Q: What does HSE give for ordered MgAs₀.₅P₁.₅ (space group C2)?
A: The mean distance from the P site to its 4 nearest neighbours is 2.417 Å.

Task: estimate the GGA-PBEsol result for Cu6InAl (space group P-6m2) (remark: without LO-TO splitting).
Answer: highest zone-center phonon 276 cm-1

Q: What does GGA-PBEsol give for LiYPtPb (space group F-43m)?
A: The volume is 19.1 Å³/atom.

Task: estimate the HSE result for BaSr2TiSn2O9 (space group P3m1).
Answer: calculated band gap 4.73 eV

Task: estimate the SevenNet-0 (machine-learned potential) result for MgCd4Se2Te3 (space group I-4m2).
Answer: bulk modulus 37 GPa

Q: What does optB88-vdW give for intermetallic FePb₂ (space group P4₂/mnm) (remark: not the ground state)?
A: The density of states within about 0.2 eV of the Fermi level is 1.349 states/eV per atom, the spin polarisation near the Fermi level is -53.69 % and the largest spin moment on one atom is 2.078 μB.

Q: What does GGA-PBEsol give for BaRhIrAl2 (space group I-4m2)?
A: The bulk modulus is 75 GPa.

Q: What does LDA give for intermetallic TaRuNiAl (space group F4̄3m) (remark: doubtful: the average over energy may be far from the value at the Fermi level itself, and can even change the other way)?
A: The density of states within about 0.2 eV of the Fermi level is 0.806 states/eV per atom.

Q: What does GGA-PBEsol give for SnNa₂GeCl₆ (space group R3) (remark: doubtful)?
A: The electron effective mass is 0.83 m_e.

Q: What does r2SCANh give for In2Al2P3Sb (space group R3m)?
A: The volume is 25.0 Å³/atom.

Task: estimate the PET-OMAD-S (machine-learned potential) result for HgGaSe2 (space group R-3m).
Answer: volume 21.2 Å³/atom

Task: estimate the GGA-PBEsol result for ScZrSnC (scandium zirconium tin carbide) (space group P3̄m1) (remark: without LO-TO splitting).
Answer: highest zone-center phonon 571 cm-1

Task: estimate the HSE result for LuGaB2O6 (space group R-3) (remark: doubtful: it includes the strain energy of another functional's geometry).
Answer: energy of mixing from LuBO3 and GaBO3 in the R-3c structure -2.394 meV/atom

Q: What does r²SCAN give for Ta₂CTe₂ (space group R3̄m) (remark: doubtful: it includes the strain energy of another functional's geometry)?
A: The formation energy is -0.55 eV/atom.

Task: estimate the r²SCAN result for Ga₃In₄P₃As₄ (space group R3m) (uniaxial [0001] strain of -1.5%).
Answer: lowest optical phonon at the zone centre (negative if imaginary) 30.69 cm⁻¹

Q: What does EAM (force field) give for intermetallic Fe₃Pt₂Pd (space group P4/mmm)?
A: The volume is 13.0 Å³/atom.

Task: estimate the LDA result for Na₂GeN₂ (space group I4/mmm).
Answer: calculated band gap 0.43 eV

Task: estimate the r2SCAN+SOC result for intermetallic Pd₃Al (space group I4/mcm).
Answer: volume 14.6 Å³/atom

Q: What does GGA-PBEsol give for Sc2Zr3N4 (space group P-3m1)?
A: The lowest optical phonon at the zone centre (negative if imaginary) is 49.19 cm⁻¹.

Q: What does r²SCAN give for intermetallic Zr₃Ti₂Zn (space group P4/mmm) (remark: without LO-TO splitting)?
A: The highest zone-center phonon is 223 cm-1.

Q: What does GGA-PBEsol give for B12AsP (space group R3m)?
A: The bulk modulus is 197 GPa.

Q: What does r2SCAN+rVV10 give for PdAl2 (space group Fm-3m) (remark: doubtful)?
A: The density of states within about 0.4 eV of the Fermi level is 0.315 states/eV per atom.

Task: estimate the GGA-PBEsol result for Hf2Si (space group I4/mcm) (-1% uniaxial strain along [110]) (remark: without LO-TO splitting).
Answer: highest zone-center phonon 353 cm-1

Task: estimate the r²SCAN result for HgCd₂S₂Te (space group Imm2) ((010) plane strained biaxially by -1.5%).
Answer: lowest optical phonon at the zone centre (negative if imaginary) 27.00 cm⁻¹